Calculated properties

r²SCAN+rVV10 with HSE06 band edges predicts that ML WS2/PtTe (remark: this method failed a lab check: a barrier's change between two contacts, against spectra) has an electron injection barrier of 1.02 eV and a hole injection barrier of 1.05 eV.